DFT results

the reaction Mo(CH3)F5* → MoF5* + CH3* on Mo(110) by harmonic transition-state theory on r²SCAN+rVV10//rev-vdW-DF2 (remark: the same calculation in rev-vdW-DF2 missed its lab check on barriers; no saddle, as the path falls straight to the products; a reactant or product has no intact minimum; further bonds break past the saddle) => log10 of the reverse rate coefficient in s⁻¹ per surface site at 300 °C, for unit coverages of the reacting species -2.3
the reaction SiH3SiH2* → SiH3* + SiH2* on Si-terminated hexagonal MoSi2(10-11) by harmonic transition-state theory on rev-vdW-DF2 (remark: this method missed its lab check on barriers; further bonds break past the saddle) => log10 of the reverse rate coefficient in s⁻¹ per surface site at 300 °C, for unit coverages of the reacting species 5.8
reaction Co(CH3C(CH2)CH3)(tmeda)Cl* → Co(tmeda)Cl* + CH3C(CH2)CH3* on Al/Co-terminated CoAl(110), tmeda: tetramethylethylenediamine by harmonic transition-state theory on r²SCAN+rVV10//rev-vdW-DF2 (remark: the same calculation in rev-vdW-DF2 missed its lab check on barriers; the energy of spin polarization is rev-vdW-DF2's; may be too high, as its change with spin is borrowed; the barrier may be far too high, as the path may not begin at the reactant's lowest pose; no saddle, as the path falls straight to the products; the slab's lower magnetic state isn't used; further bonds break past the saddle) => log10 of the reverse rate coefficient in s⁻¹ per surface site at 300 °C, for unit coverages of the reacting species -1.6
SiHOC(CH3)(CHC(CH3)(O))(a) → SiOC(CH3)(CHC(CH3)(O))(a) + H(a) on ruthenium(10-15) by harmonic transition-state theory on RPBE//rev-vdW-DF2 => log10 of the reverse rate coefficient in s⁻¹ per surface site at 300 °C, for unit coverages of the reacting species 5.1
Mo(NH2)I* → Mo(HI)(NH)* on the Mo/N-terminated β-Mo2N(001) surface by harmonic transition-state theory on RPBE//rev-vdW-DF2 (remark: a lower path, on which other bonds change too, may exist; the barrier may be too low, as DFT didn't follow the whole path) => log10 kr (s⁻¹) for the reverse reaction at 300 °C 5.6
reaction BC* → B* + C* on Si-terminated C54-TiSi2(111) by harmonic transition-state theory on optB88-vdW//rev-vdW-DF2 (remark: the same calculation in rev-vdW-DF2 missed its lab check on barriers; the surface itself rearranges; the saddle has no imaginary mode on a rigid slab) => log10 of the reverse rate coefficient in s⁻¹ per surface site at 300 °C, for unit coverages of the reacting species 1.7
elementary step SiCl3N(C(CH3)(NCH3))(CH3)* → SiCl2N(C(CH3)(NCH3))(CH3)* + Cl* on NiSi(111) with mixed Ni/Si termination by harmonic transition-state theory on RPBE//rev-vdW-DF2 => log10 of the reverse rate coefficient in s⁻¹ per surface site at 300 °C, for unit coverages of the reacting species -6.5, log10 of the reactive sticking probability at 300 °C -20.0
SiN* dissociation to N* + Si* over Si-terminated TaSi2(10-12) by harmonic transition-state theory on rev-vdW-DF2 (remark: this method missed its lab check on barriers; the surface itself rearranges) => log10 of the reverse rate coefficient in s⁻¹ per surface site at 300 °C, for unit coverages of the reacting species 6.1